Simulation summary

Task: estimate the r2SCAN result for Mn2Pd [I4/mmm].
Answer: net magnetic moment μ 0.00 μB/atom

Q: What does r2SCANh give for In2Si2O7 [P21/c]?
A: The net magnetic moment μ is 0.00 μB/atom.